Computed values

GGA-PBEsol predicts that a kink on the close-packed B-type step (triangular microfacet) on the (111) surface of Ir (space group #225) (unreconstructed, from the vicinal (13 15 7) surface with kinks 9.5 Å apart and terraces 7.8 Å wide, for the Ir atom with 10 neighbours within 3.25 Å) has an outward relaxation perpendicular to the vicinal surface relative to the bulk-terminated position of 0.03 angstrom, a mean signed deviation of bond lengths from their bulk values of 0.1 % and an occupied d-band center relative to the Fermi level of -3.30 eV.
HSE06 (relaxed in HSE06) gives Cl interstitial in amorphous In-Ga-Zn-O (In:Ga:Zn = 1:1:4) (Fermi level at the conduction band minimum, against ½Cl2) (remark: a learned potential made the glass; not checked against measurements) a σ(E_f) over sites, q = -1 of 0.28 eV.
r²SCAN+rVV10 gives a shorted capacitor of tetragonal (P4mm) BaTiO3 (001) between Ru-ended RuAl(001) electrodes (17 cation planes thick, ending in BaO, CsCl-type RuAl strained to fit the film, abrupt single-domain model, planes counted from the interface that the polarization points away from) (remark: not checked against measurements; the electrode is strained by up to 5.9%) an out-of-plane polar displacement of cations relative to anions in cation layer 7 of 0.11 angstrom, an out-of-plane polar displacement of cations relative to anions in cation layer 8 of 0.13 angstrom, an out-of-plane polar displacement of cations relative to anions in cation layer 9 of 0.11 angstrom, an out-of-plane polar displacement of cations relative to anions in cation layer 10 of 0.13 angstrom, an out-of-plane polar displacement of cations relative to anions in cation layer 11 of 0.11 angstrom and an out-of-plane polar displacement of cations relative to anions in cation layer 12 of 0.13 angstrom.
HISS gives an O vacancy holding one H in amorphous InGaZnO4 (mean over sites) (remark: a learned potential made the glass; not checked against measurements; leaves out levels buried in the valence band, so may be too shallow; some of its traps are shallow in r2SCAN, and may ionise in a larger cell) an occupied Kohn-Sham defect level with respect to the conduction band edge, charge -1 of -1.25 eV.
transition-state theory on optB88-vdW//r²SCAN+rVV10 predicts that the reaction O-H* + HfCp2Me2 → O-Hf(C5H5)2Me* + CH4 (HfCp2Me2 = bis(cyclopentadienyl)dimethylhafnium) at a full inhibitor layer of bis(dimethylamino)dimethylsilane (bound by SiMe2(NMe2)2 + H* → SiC4H12N* + C2H7N; 1.7 per nm²) on a-HfO₂ with an OH site density of 6.7 sites/nm² (1.19 nm² cell, gas at 10 Pa) (remark: not checked against measurements; one patch of a glass that a learned potential made; with estimated vibrations) has an activation energy for reaction out of the adsorbed state from the Arrhenius equation at 250 °C of 1.96 eV, a log10 of the forward rate constant from the adsorbed state (s⁻¹) at 250 °C of -7.6, a log10 of the backward rate constant (s⁻¹) at 250 °C of -8.7 and a log10 of the reaction probability per impingement at T = 250 °C of -18.6.
r²SCAN with HSE06 band edges gives a Ti-on-B substitution in zincblende BP (space group #216) (remark: a further charge may be stable; this method missed its lab check) a most positive stable charge state of 1 e and a minimum stable charge state of 0.00 e.
scalar-relativistic r²SCAN predicts that an isolated pair of neutral Xe and Ba atoms (lowest electronic state found, positive if the Ba end is positive) has a dipole at 3.75 Å internuclear separation of -2.56 D, a dipole at 4 Å internuclear separation of -2.13 D and a dipole at 4.4 Å internuclear separation of -1.39 D.
GGA-PBEsol gives the band of the bend of OH bonded to Hf and Si (one mode per cell) at the reacting site before the step O-HfCl3* + NH3 → O-HfCl2(NH2)* + HCl (earlier: HfCl4 binds at O-H and loses Cl as HCl) on α-cristobalite SiO₂(101) surface with 4.9 single silanol groups per nm² (1.6 nm² cell) (remark: not checked against measurements; rough, from few k-points) an in-plane IR intensity per cell (x + y) of 97 km/mol.
r²SCAN+rVV10 predicts that a free-standing (110) film of 6 cation layers cut from α-PbO2-type (Pbcn) TiO2 (indexed on a 4.5 × 5.5 × 4.9 Å cell, bare) (remark: not checked against measurements) has a longitudinal surface stress along the 4.88 Å edge of the surface cell (negative if compressive) of -4.78 N/m, a tension-positive surface stress at right angles to the cell's 4.88 Å side of -2.26 N/m and an unsigned shear surface stress along the cell's 4.88 Å side of 0.00 N/m.
r²SCAN-D4//ωB97X-D3(BJ) gives the gas-phase oxidative addition WCp2 + SiH2Cl2 → WH(SiHCl2)Cp2 (remark: the same calculation in ωB97M-V missed its lab check on activation energies; spin-contaminated; strong spin-orbit coupling is left out) an enthalpy barrier at 298 K with respect to the free reactants on the singlet potential energy surface of 13.8 kJ/mol.
PBEsol (partly with r²SCAN force constants) + T-matrix and Boltzmann transport gives an As interstitial defect in c-BN (charge +3, no free-carrier scattering) (remark: the same calculation in r2SCAN missed its lab check on dopants that give free carriers; the defect's scattering is probably a little low; rough, as it's largely extrapolated to long waves) a lattice thermal conductivity at 300 K for a defect concentration of 1 × 10²¹ cm⁻³ of 65.9 W m⁻¹ K⁻¹.
LDA gives polar orthorhombic (Pca21) ZrO2 with La on 6.25% of the cation sites and Ta on 6.25% of the cation sites ((001) film at +2% biaxial strain, one quasi-random Zr28La2Ta2O64 cell) (remark: not checked against measurements) a unit-cell edge length a of 5.335 angstrom, a lattice parameter b of 5.153 angstrom and a unit-cell parameter c of 4.995 angstrom.
scalar-relativistic PBE0 gives the C–Kr pair (neutral atoms, isolated) (lowest electronic state found, head-on collision, by centre-of-mass energy) (remark: not checked against measurements) a distance of closest approach at 1 eV of 1.794 angstrom, a distance of closest approach at 3 eV of 1.571 angstrom, a distance of closest approach at 10 eV of 1.313 angstrom, a distance of closest approach at 30 eV of 1.082 angstrom, a distance of closest approach at 100 eV of 0.829 angstrom and a distance of closest approach at 300 eV of 0.592 angstrom.
r²SCAN+rVV10//rev-vdW-DF2 gives the elementary step *SiCl₃N(C(CH₃)(NCH₃))(CH₃) → *SiCl₂N(C(CH₃)(NCH₃))(CH₃) + *Cl over CoSi₂(111) (Si-terminated) (remark: the same calculation in rev-vdW-DF2 missed its lab check; a lower, chelated state may have been missed; the saddle is mainly another motion than the bond's breaking) an E_TS − E_IS, with the adsorbed reactant as initial state of 0.98 eV.
HSE predicts that a S-on-O substitution in monoclinic ZrO₂ (space group #14) (on the O site with 3 Zr neighbours at a mean 2.09 Å, net spin 0 μB at charge 0 and 1 μB at charge -1) (remark: such energies were too low in their lab check) has an E_abs for electron photoemission to the conduction band from q = -1 (vertical) of 0.99 eV.
rev-vdW-DF2//r²SCAN+rVV10 gives the reaction Mo(cht)(CO)3 → Mo(cht)(CO)2* + CO (Mo(cht)(CO)3 = tricarbonyl(cycloheptatriene)molybdenum) at a full inhibitor layer of butanal (bound by butanal → C4H8O*; 0.9 per nm²) on amorphous Si₃N₄ with surface densities of 4.3 NH₂ and 4.3 NH per nm² (1.16 nm² cell) (remark: not checked against measurements; its edge-sharing tetrahedra may be unusually reactive; one patch of a glass that a learned potential made; the slab has a lower form) a reaction energy to the adsorbed products, relative to the separated reactants of 0.11 eV and a net reaction energy with reactants and products at infinite separation of 0.32 eV.